r2SCAN with HSE06 band edges gives Ir at the Ce position (Ir_Ce) in ceria (CeO2) in #225 (using elemental reference phases for the atomic chemical potentials) (remark: not checked against measurements) a formation energy with Fermi level in mid gap of 10.90 eV and a most stable charge with Fermi level in mid gap of 1 e.

HSE06 gives a Mo interstitial (Mo_i) in AlAs8Ga7 in #216 (ordered structure, atoms exchanged with the bulk elements) (remark: a lower state may be missing; a hybrid suits this metal reservoir poorly; not checked against measurements) a formation energy with Fermi level in mid gap of 3.31 eV, a most stable charge with Fermi level in mid gap of 1 e, a formation energy with Fermi level at valence band top (charge +2) of 2.21 eV, a formation energy with Fermi level at valence band top (charge +1) of 2.57 eV and a formation energy with Fermi level at valence band top (charge 0) of 3.42 eV.

r2SCAN+rVV10 with HSE06 band edges predicts that vanadium (V, which isn't a vacancy) on Cd's site in wurtzite CdS in P63mc (with the pure elements as reservoirs) (remark: not checked against measurements) has a formation energy with Fermi level in mid gap of -0.57 eV and a most stable charge with Fermi level in mid gap of 1 e.

r2SCAN with HSE06 band edges predicts that In at the Si position (In_Si) in zircon (O4SiZr) (using elemental reference phases for the atomic chemical potentials) (remark: not converged with the cell's size; not checked against measurements) has a formation energy with Fermi level in mid gap of 6.67 eV and a most stable charge with Fermi level in mid gap of -1 e.

rev-vdW-DF2 with HSE06 band edges gives a Li interstitial (Li_i) in O6Pb2TiZr in #160 (using elemental reference phases for the atomic chemical potentials) (remark: a lower state may be missing; not checked against measurements) a formation energy with Fermi level in mid gap of -1.24 eV and a most stable charge with Fermi level in mid gap of 1 e.

HSE06 predicts that Au at the Ba position (Au_Ba) in tetragonal BaO3Ti (using elemental reference phases for the atomic chemical potentials) (remark: the perfect host is probably unstable at 0 K; not checked against measurements) has a formation energy with Fermi level in mid gap of 7.93 eV, a most stable charge with Fermi level in mid gap of 1 e, a formation energy with Fermi level at valence band top (charge +1) of 6.25 eV and a formation energy with Fermi level at valence band top (charge -1) of 10.09 eV.

r2SCAN+rVV10 with HSE06 band edges predicts that Cu at the Bi position (Cu_Bi) in rhombohedral Bi2Se3 in #166 (using elemental reference phases for the atomic chemical potentials) (remark: not checked against measurements) has a formation energy with Fermi level in mid gap of 1.41 eV and a most stable charge with Fermi level in mid gap of -2 e.

HSE06 gives Sb at the Ge position (Sb_Ge) in Ge4SSe3 in #2 (ordered alloy, site 2i, nearest neighbors S ×1 and Se ×2, mean distance 2.53 Å, μ set to pure-element values) (remark: not checked against measurements) a formation energy with Fermi level in mid gap of 0.48 eV, a most stable charge with Fermi level in mid gap of 1 e, a formation energy with Fermi level at valence band top (charge +1) of -0.25 eV and a formation energy with Fermi level at valence band top (charge -1) of 2.05 eV.

HSE06 gives a W interstitial (W_i) in BiSbTe3 in #10 (ordered structure, atoms exchanged with the bulk elements) (remark: an unsure finite-size correction; a lower state may be missing; a hybrid suits this metal reservoir poorly; not checked against measurements) a formation energy with Fermi level in mid gap of 2.61 eV, a most stable charge with Fermi level in mid gap of 3 e, a formation energy with Fermi level at valence band top (charge +3) of 1.66 eV, a formation energy with Fermi level at valence band top (charge +2) of 2.06 eV and a formation energy with Fermi level at valence band top (charge 0) of 2.97 eV.

r2SCAN with HSE06 band edges gives P at the S position (P_S) in S3SeZn4 in #215 (ordered structure, atoms exchanged with the bulk elements) (remark: not checked against measurements) a formation energy with Fermi level in mid gap of 1.91 eV and a most stable charge with Fermi level in mid gap of -1 e.

HSE06 gives Mn at the Sr position (Mn_Sr) in cubic O3SrTi in #221 (using elemental reference phases for the atomic chemical potentials) (remark: a hybrid suits this metal reservoir poorly; not checked against measurements) a formation energy with Fermi level in mid gap of 2.99 eV, a most stable charge with Fermi level in mid gap of 1 e, a formation energy with Fermi level at valence band top (charge +3) of -0.06 eV, a formation energy with Fermi level at valence band top (charge +2) of 0.32 eV, a formation energy with Fermi level at valence band top (charge +1) of 1.33 eV and a formation energy with Fermi level at valence band top (charge 0) of 3.16 eV.

rev-vdW-DF2 with HSE06 band edges gives Ca at the Mo position (Ca_Mo) in alpha-MoTe2 (using elemental reference phases for the atomic chemical potentials) (remark: not checked against measurements) a formation energy with Fermi level in mid gap of 0.61 eV and a most stable charge with Fermi level in mid gap of -1 e.

r2SCAN with HSE06 band edges predicts that Br at the N position (Br_N) in Al7GaN8 in #8 (chemically ordered alloy, 4b position with a first shell of 3 Al and 1 Ga at a mean radius of 1.90 Å, each μ fixed at its elemental-phase value) (remark: a lower state may be missing; not converged with the cell's size; not checked against measurements) has a formation energy with Fermi level in mid gap of 4.96 eV and a most stable charge with Fermi level in mid gap of 2 e.

r2SCAN with HSE06 band edges predicts that Cr at the B position (Cr_B) in Al7BN8 in #8 (ordered structure, atoms exchanged with the bulk elements) (remark: not checked against measurements) has a formation energy with Fermi level in mid gap of 0.17 eV and a most stable charge with Fermi level in mid gap of 0.00 e.

rev-vdW-DF2 with HSE06 band edges predicts that Cd on Ta's site in Aurivillius-phase SrBi2Ta2O9 in Cmc21 (with the pure elements as reservoirs) (remark: not checked against measurements) has a formation energy with Fermi level in mid gap of 9.11 eV and a most stable charge with Fermi level in mid gap of -3 e.

r2SCAN with HSE06 band edges gives Nb at the Y position (Nb_Y) in YAG (Al5O12Y3) (using elemental reference phases for the atomic chemical potentials) (remark: not checked against measurements) a formation energy with Fermi level in mid gap of 3.64 eV and a most stable charge with Fermi level in mid gap of 1 e.